First-principles data

HISS run on Ti2CoCu3Al2 (Pm), neutral Ti-on-Al antisite (5-fold site), 32-atom cell finished: electronic DOS in a window of about ±0.4 eV centered on the Fermi energy = 0.409 states/eV per atom